compound & space group & system & method & theoretical E$_{g}$ [eV] & experimental value \\
\hline
ordered In$_{0.75}$Ga$_{0.25}$Se & P3m1, trigonal & - & PBE+D3(BJ) & 0.3 & - \\
Cs$_{2}$Ge$_{2}$Cl$_{3}$Br$_{3}$ & P4mm, tetragonal & using the Cs$_{2}$Sn$_{2}$Cl$_{3}$Br$_{3}$ cell parameters & HSE06@PBE & 1.7 & - \\
CrGaS2Cl2 & Pmm2 & on the lattice of CrGaS2Br2 & HSEsol & 1.5 & - \\
wurtzite AlP & P63mc & at 2 GPa & HSE06@PBE & 2.7 & AlP (zincblende, F-43m) at ambient pressure: band gap 2.45 eV (298 K, indirect) \\
alpha-elemental tantalum & - & at p = 4 GPa & DFT (PBEsol) & 0.0 & Ta (Im-3m) at ambient pressure: band gap 0 eV (a metal, no gap) \\
Li2SiO3 & Cmc21 & -2.4% biaxial strain in the (100) plane & DFT-LDA & 5.5 & - \\
Sn$_{11}$VO$_{24}$ & Pmm2, orthorhombic & - & DFT (PBE) & 0.0 & - \\
lithium metatantalate (LiTaO$_{3}$) & Cmcm, orthorhombic & - & HSE06@PBE & 5.6 & LiTaO3 (R3c): band gap 4.7 eV \\
NiAs-type manganese monoselenide & P6$_{3}$/mmc, hexagonal & - & r2SCAN meta-GGA & 1.1 & MnSe (NaCl type, Fm-3m): band gap 2.5 eV \\
zirconium(IV) oxide (ZrO$_{2}$) & Pca2$_{1}$, orthorhombic & under biaxial strain of -1% in the (001) plane & HSE06@PBE & 5.9 & ZrO2 (phase not stated): band gap 5.8 eV (gate oxide) \\
NiAl$_{2}$ & P-3m1, trigonal & -1.6% [0001] uniaxial strain & DFT (PBEsol) & 0.0 & - \\
Ge$_{2}$Sc$_{2}$Te$_{5}$ & P-3m1, trigonal & using the Ge$_{2}$Ga$_{2}$Te$_{5}$ cell parameters & HSE03 & 0.7 & - \\